DFT results

compound & space group & system & theory & remark & result \\
\hline
amorphous InGaZnO4 of low density (5.53 g/cm³) & - & O atom (neighbours Ga at 1.82 Å (which has 4 O), Ga at 1.89 Å (4 O), Zn at 1.97 Å (4 O)), defect-free, quenched sample 7, 1 eV broadening, energy scale calibrated to ZnO's measured peak & r²SCAN with half a core hole & not checked against measurements; a learned potential made the glass & peak cross-section of the O K-edge absorption (the only peak) 1.60 Mb \\
Si/Ti-terminated (131) surface of C54-structured TiSi2 containing one Ir-on-Si point defect at a depth of 2.8 Å & - & cell edges a₀ < b₀ < c₀, Ir sits off the site in the optimized structure & rev-vdW-DF2 & this method missed its lab check on pure metals & substitution energy (Ir taken from solid Ir, Si returned to solid Si) 0.41 eV; segregation energy (from the like site 4.6 Å deep, negative if this site is favored) -0.59 eV \\
zinc-blende GaSb & F-43m & Be on Ga's site next to interstitial H, in its lowest form at each charge & DD-r²SCAN & not checked against measurements & lowest principal value of the elastic dipole (positive if it expands the crystal) (charge 0) -1.2 eV; middle principal value of the elastic dipole (positive if it expands the crystal) (charge 0) -1.2 eV; highest principal value of the elastic dipole (positive if it expands the crystal) (charge 0) 0.9 eV \\
B at the coincidence interface of Cu(111) with Ta-terminated rock-salt TaN(111) & - & one solute atom per 0.72 nm², matched at 13:9 surface cells, rotated by 13.9°, TaN strained by -2.3% and -2.3% & r²SCAN & not checked against measurements; an idealized interface, with no sites tried inside the TaN; the partner has distorted & segregation energy from an interstitial site in bulk Cu (negative if bound) (most stable site) -1.81 eV \\
the reaction Si2H6* → 2 SiH3* on Ru/Si-terminated CsCl-type RuSi(110) precovered with 6.2 CO per nm² & - & 0.97 nm² cell & rev-vdW-DF2 & - & Si-Si distance in the transition state (breaking bond) 3.11 Å; magnitude of the transition state's imaginary frequency (rigid slab) 57 cm-1; net Bader charge on the adsorbate in the transition state 0.27 e; zero-point correction to the forward barrier -0.01 eV \\
cubic silicon carbide & F-43m, No. 216 & interstitial Li at the Si core of the Lomer edge dislocation, Burgers vector 1/2⟨110⟩, line along ⟨110⟩, glide plane (001), core structure: 5/7 ring, one defect per 12.3 Å of line & dielectric-dependent r²SCAN hybrid on r²SCAN geometries & the same calculation in r2SCAN missed its lab check in Si; the crystal between the cell's cores is strongly sheared & binding energy to the dislocation (positive if they attract, charge +1) 1.65 eV \\
ScF3(100) at its fivefold site & - & reaction Sc* + 3 F* + NMe3(g) → Sc vacancy + ScF3(NMe3)(g) at a top Sc atom (originally bonded to 5 F), 1.62 nm² cell & r²SCAN+rVV10 & not checked against measurements; includes a rearrangement of the surface; the vacancy's form may be peculiar to r2SCAN+rVV10 & overall reaction energy per atom removed 3.69 eV \\
elementary step CNH2* + * → NH2* + C* on Pt(111) & - & - & rev-vdW-DF2 & - & C-N distance in the transition state (breaking bond) 2.22 Å; magnitude of the transition state's imaginary frequency (rigid slab) 271 cm-1; net Bader charge on the adsorbate in the transition state -0.32 e; zero-point correction to the forward barrier -0.04 eV \\
Ta2AlC & P63/mmc & Li migration by the interstitial mechanism & r²SCAN & not checked against measurements & migration barrier (within the (001) plane) 0.64 eV; upper bound on the migration barrier (in all three dimensions) 5.26 eV; solution energy at the highest saddle (against bulk Li) 2.23 eV \\
monoclinic ZrO2 & P21/c & Mg on Zr's site next to interstitial H, charge 0, spin 1/2, about C1 symmetry, nucleus: O with 1 Mg at 2.12 Å and 3 Zr at 2.15 to 2.26 Å, 2.61 Å from the atom with the most spin & r²SCAN on HSE06 geometries & this charge is never the stable one; in a test radical the isotropic part was over 25% off the all-electron value & isotropic ¹⁷O hyperfine coupling a -6.33 MHz; axial ¹⁷O hyperfine coupling b (A∥ = a + 2b) -6.24 MHz \\
monoclinic hafnium oxide & - & strontium–tantalum complex (Sr(Hf)–Ta(Hf)), charge 0, spin 1/2, about C1 symmetry, nucleus: O with 1 O at 2.08 Å and 4 Hf at 2.19 to 2.46 Å, 2.08 Å from the atom with the most spin & PBEsol on HSE06 geometries & - & isotropic ¹⁷O hyperfine coupling a -59.5 MHz; axial ¹⁷O hyperfine coupling b (A∥ = a + 2b) -62.5 MHz; quadrupole coupling eQVzz/h of ¹⁷O -5.65 MHz; net spin on the atom (in its Voronoi cell) 0.396 electrons \\
adsorbed Ta monomer on compressively strained Cu(111) (3%, biaxial) & - & - & r²SCAN+rVV10 & - & distance to the nearest Cu atom (at its lowest site) 2.38 Å; height above the clean surface's outermost atom (at its lowest site) 1.83 Å; Bader charge (at its lowest site) 0.70 e; magnitude of its Hirshfeld spin moment (at its lowest site) 1.88 μB \\
the reaction ZrCp2* → Zr(Cp)* + (Cp)* on Al-terminated D023-ZrAl3(110) & - & - & r²SCAN+rVV10//rev-vdW-DF2 & this method puts whole depositions too far uphill & reaction energy (each species adsorbed separately) -0.42 eV \\
IrCl(CO)3(a) → IrCl(CO)2(a) + CO(a) on Ir(111) precovered with 3.9 × 10¹⁴ C2H5/cm² & - & lateral cell area: 1.03 nm² & harmonic transition-state theory on r²SCAN+rVV10//rev-vdW-DF2 & the same calculation in rev-vdW-DF2 missed its lab check on clean surfaces' barriers; the layer rearranges into a higher form than its reference, and a lower one may exist; an adsorbed state may be short-lived; it may split as it lands; may be too fast, as any rise to the separated fragments isn't counted & log10 of the forward rate constant in s⁻¹ (200 °C) 10.0; log10 of the forward rate constant in s⁻¹ (300 °C) 10.4; log10 of the forward rate constant in s⁻¹ (400 °C) 10.7 \\
periclase (magnesium oxide) & - & carbon on the oxygen site, spin magnetic moments of 2 and 1 μB in charge states 0 and -1, respectively & r²SCAN & from an extrapolated curve; such barriers missed their lab check, and real ones can be far lower & classical capture barrier from the configuration-coordinate curves (electron capture at charge 0) 0.47 eV; classical capture barrier from the configuration-coordinate curves (hole capture at charge -1) 0.82 eV \\
interstitial oxygen in amorphous indium gallium zinc oxide (In:Ga:Zn = 3:2:1) & - & - & DD-PBE0 & a learned potential made the glass; not checked against measurements; it may sooner change its charge at some sites; a lower hop is often missed & standard deviation over sites of the lowest single-hop barrier (charge -2, the spare oxide ion moves on) 0.22 eV \\
H-terminated Ge(100)-(2×1), one H per dimer atom & - & etch step Br(g) → Br (on its neighbour Ge), with none of the surface's bonds parted (the first reaction of Br• near the Ge-Ge back bond of (*Ge)GeBr3; once the site has reacted with 2 HBr), A = 1.28 nm² per surface cell & r²SCAN+rVV10 & this method missed its lab check on barriers; a barrierless path may exist; a lower path may exist; another bond may react more easily; its electronic state is in doubt; semilocal DFT tends to lower or remove radicals' barriers; the etchant has already bound at the start; the saddle may be that of another motion & activation barrier (from the start of the path) 0.46 eV \\
second transition state in the aqueous oxidation of the Ge-Si bond of GeH(SiH3)2-SiH3 (a cluster model of SiGe) by H2O2 with HF & - & 3 further explicit waters, etchant at 1 mol/L, its parts already together, multistep oxidation; at this point: Ge-O forms, Ge-Si breaks, O-O breaks and 2 H transfers & ωB97M-V/SMD//B3LYP-D4 & - & Ge-Si Wiberg bond order (bond to the leaving group) 0.72; intrinsic atomic orbital charge on the central Ge -0.15 e; intrinsic atomic orbital charge on the leaving Si 0.67 e; Ge-O Wiberg bond order (forming bond) 0.14 \\
the reaction Ti(CH2)(CH3)Cp2* → Ti(CH3)Cp2* + CH2* on Si-terminated TiSi(210) (axes b < c < a) & - & - & harmonic transition-state theory on r²SCAN+rVV10//rev-vdW-DF2 & the same calculation in rev-vdW-DF2 missed its lab check on barriers & log10 of the forward rate constant in s⁻¹ (200 °C) 4.6; log10 of the forward rate constant in s⁻¹ (300 °C) 6.2; log10 of the forward rate constant in s⁻¹ (400 °C) 7.2; log10 of the backward rate constant in s⁻¹ (300 °C, per site at unit coverages) 4.6 \\
perovskite BaTiO3:Bi,Sc (4 Bi_Ba + 4 Sc_Ti per 8 f.u.) & - & single special quasirandom structure, fully relaxed (zero stress), SG Cc & r²SCAN+rVV10 & not checked against measurements & share of O in the valence band edge 0.80; share of Bi in the valence band edge 0.19; share of Ti in the conduction band edge 0.82; share of O in the conduction band edge 0.10; share of Sc in the conduction band edge 0.07 \\
the transition state of the gas-phase ligand exchange Pt(MeCp)(CH3)3 + SiH(CH3)3 → PtH(MeCp)(CH3)2 + Si(CH3)4 & - & singlet path & ωB97X-D3(BJ) & - & Pt-C distance (breaking bond) 2.22 Å; Pt-C Mayer bond order (breaking bond) 0.54; Si-H distance (breaking bond) 1.98 Å; Si-H Mayer bond order (breaking bond) 0.30; Pt-H distance (forming bond) 1.64 Å; Pt-H Mayer bond order (forming bond) 0.57 \\
bare Ta(110) & - & surface Ta atom (bonded to H and 10 Ta, and to Si of the adsorbate; 0.1 Å above the adsorbate-free surface's top heavy atom) beside the adsorbed product of the step SiH2Cl* → SiH2* + Cl* (earlier: SiH2Cl2 dissociates at its bond to Cl), coverage 0.81 per nm² & r²SCAN on r²SCAN+rVV10 geometries & the product may have lower forms & Bader charge of Ta (ground state) 0.30 e; Bader charge of Ta (with the core hole, counting its charge) -0.47 e \\
amorphous InGaZnO_x (In/Ga/Zn molar ratio 5/1/6) & - & In atom (bonded to 5 O at 2.07 to 2.24 Å), quenched, defect-free, sample ID 6 & HSE06 on r²SCAN geometries & such values missed their lab check, which had only other elements; a learned potential made the glass & quadrupole coupling C_Q of ¹¹⁵In -160 MHz \\
amorphous Ga-Zn-O with Ga:Zn = 1:2 & - & Zn atom (neighbours O at 2.00, 2.13 and 2.14 Å; H at 1.65 Å; nearest metal Zn at 2.81 Å; 1.65 Å from the defect) at an O vacancy holding one H (charge 0; as H on metal; the missing O was bonded to 1 Ga and 2 Zn; nearest metals Zn at 1.7 Å, Ga at 1.9 Å, Zn at 2.3 Å, Zn at 3.2 Å and Zn at 3.4 Å) & HSE06 on r²SCAN geometries & not checked against measurements; a learned potential made the glass; it may ionize in a larger cell; the isotropic part lacks core polarization; this form is never the stable one in HSE06 & isotropic ⁶⁷Zn hyperfine coupling 5.7 MHz; principal ⁶⁷Zn hyperfine value (smallest in size) -1.3 MHz; principal ⁶⁷Zn hyperfine value (middle in size) 4.0 MHz; principal ⁶⁷Zn hyperfine value (largest in size) 14.4 MHz \\
Ni3Si & Pm-3m & Ti migration by the vacancy mechanism, on Ni's site, paired with a vacancy of Ni & PBEsol on r²SCAN geometries & not checked against measurements; an upper bound; activation energies built on it missed their lab check & migration barrier (in all three dimensions) 1.13 eV; top of the highest hop in which the guest moves (above the lowest guest-vacancy pair) 0.34 eV \\
Al2O3 on 4H-SiC(0001) & - & Al atom (bonded to 5 O at 1.88 to 2.05 Å; 4.1 Å from the defect's centre; 2.1 Å into the amorphous Al2O3 from the interface at the Si face (0001) of 4H-SiC) at interstitial H (charge +1; 4.0 Å into the amorphous Al2O3 from the interface at the Si face (0001) of 4H-SiC) in a stack & HSE06 ΔSCF & atoms' shifts narrowly missed their lab check; one small model of the interface; the frozen core made Al's shifts 12% off in test molecules & core-level Al 2p binding-energy shift (relative to the same atom without the defect) 0.46 eV \\
cluster of 5 Re atoms on α-cristobalite SiO2(101) terminated by 2.4 OSi(CH3)3 and 2.4 OH groups per square nanometer & - & most stable configuration found, no reaction with the surface & rev-vdW-DF2 & the same calculation in r2SCAN+rVV10 missed its lab check; may include a change of the surface itself; an atom lies within the surface; rests on an intact structure that is metastable against reacting with the surface & energy per atom relative to the bulk metal 3.90 eV; binding energy per atom against free atoms (positive if bound) 4.18 eV \\
the aqueous cleavage of the Si-O bond of Si(OSiH3)2(CH3)-OSiH3 (a cluster model of a low-k organosilicate) by water (helped by F⁻) & - & 3 further explicit waters, etchant at 1 mol/L, associative path & r²SCAN-D4/SMD//B3LYP-D4 & this method missed its lab check; the change with temperature is unreliable & log10 of the Eyring rate per bond in s⁻¹ (80 °C, 1 mol/L of etchant) -1.0 \\
bare monoclinic WO3(001) & - & reaction AlMe3 → AlMe2* + Me* (dissociative adsorption), 1.08 nm² cell & rev-vdW-DF2//r²SCAN+rVV10 & r2SCAN+rVV10 missed its lab check on barriers; charge probably enters the slab's conduction band, so it's sensitive to the k-mesh and method & activation barrier (from the adsorbed state) 0.69 eV; overall barrier (largest rise from any state to a later one) 0.69 eV \\
silicon-I & - & titanium interstitial, charge 0, spin 1, about C3v symmetry, nucleus: Ti with 10 Si at 2.43 to 2.78 Å, part of the defect and with the most spin & HSE06 & not checked against measurements; the ground state is unsure & quadrupole coupling eQVzz/h of ⁴⁷Ti -4.78 MHz; field-gradient asymmetry η 0.00 \\
ZrSiO4 with an amorphous structure & - & reaction Si-O + H2 → Si-H + H-O of one molecule with one Si-O bond, for one representative 1.64 Å Si–O bond, attacked Si coordinated by 4 O, leaving O by 2 Si, Si–O–Si angle 120° & rev-vdW-DF2 on r²SCAN+rVV10 geometries & barely checked against measurements; a learned potential made the glass; other bonds change too; probably about 0.2 eV too low, to judge by coupled cluster on molecules; the search is unsure in glasses with a metal; the highest of 2 saddles & transition-state energy (relative to the free gas and the empty glass) 2.33 eV; activation barrier (from the molecule's lowest state beside the bond) 2.22 eV \\
α-alumina & - & calcium–zirconium complex (Ca(Al)–Zr(Al)), most stable geometry for each charge state & DD-r²SCAN & the supercell may bias an open shell's anisotropy; not checked against measurements & slope of the formation energy with tensile biaxial strain in the (001) plane (charge +1, Fermi level at the valence band top) -629 meV/%; slope of the formation energy with tensile strain under uniaxial stress along [100] (charge +1, Fermi level at the valence band top, minimum over orientations) -254 meV/%; slope of the formation energy with tensile strain under uniaxial stress along [100] (charge +1, Fermi level at the valence band top, maximum over orientations) -202 meV/% \\